Computed values

| crystal | symmetry | case | theory | result |
|---|---|---|---|---|
| ordered MgTe0.5Se0.5 | R3m | - | HSE06 | formation energy -1.20 eV/atom |
| PbZn2SiAs4 | I-4 | temperature: 900, bands: hse06, doping: 19 | r²SCAN's bands fitted to HSE06's (with spin-orbit coupling) | band gap of the bands used, in HSE06 with spin-orbit coupling, negative for an overlap 0.59 eV |
| Hf3Se2 | I4/mmm | - | optB86b-vdW | formation energy -0.96 eV/atom |
| Cs2CdSnSe4 | I-42m | - | r²SCAN+rVV10 | density 5.15 g/cm³; energy above competing phases -7 meV/atom; cohesive energy 3.17 eV/atom |